At the HSE06 level, S on Ge's site next to a vacancy of Ge in diamond-cubic Ge (Fd-3m) (at the measured lattice, charge -1, spin 1/2, about Cs symmetry, nucleus: Ge with 4 Ge at 2.46 to 2.53 Å, 2.53 Å from the atom with the most spin, mean of 2 alike) (remark: probably depends on the cell's size; sensitive to the k-mesh; the isotropic part lacks core polarization) shows a principal ⁷³Ge hyperfine value (smallest in size) of -24.8 MHz, a principal ⁷³Ge hyperfine value (middle in size) of -25.6 MHz and a principal ⁷³Ge hyperfine value (largest in size) of -35.8 MHz.

According to HSE06, the (Hf$_{Ge}$–Hf$_{Ge}$) defect complex in alpha-quartz GeO$_{2}$ (P3$_{1}$21, trigonal) (charge +1, spin 1/2, about C1 symmetry, nucleus: Ge with 4 O at 1.72 to 1.75 Å, 3.68 Å from the atom with the most spin) (remark: a lower, rearranged state exists; the isotropic part lacks core polarization) has a principal ⁷³Ge hyperfine value (smallest in size) of 2.08 MHz, a principal ⁷³Ge hyperfine value (middle in size) of 2.33 MHz and a principal ⁷³Ge hyperfine value (largest in size) of 2.42 MHz.